Simulation summary

CsLi2BS3 (space group Pnma)
functional: HSE06+D3
remark: with a line 67% as strong at 64 cm⁻¹
dominant Raman peak frequency from the HSE06 hybrid functional: 57 cm-1

CoCrO4 (space group Cmcm)
functional: hybrid DFT (HSE06)
remark: with a line 68% as strong at 844 cm⁻¹
dominant Raman peak frequency from the HSE06 hybrid functional: 1000 cm-1

InAsS3 (space group Cmc2_1)
functional: HSE06+D3
remark: with a line 67% as strong at 89 cm⁻¹
dominant Raman peak frequency from the HSE06 hybrid functional: 164 cm-1